Computed values

C3HfNbTa(010) surface (Imm2) (9.0 Å film) was studied in PBE (remark: doubtful: it includes the strain energy of another functional's geometry), where its surface energy equals 1.52 J/m2.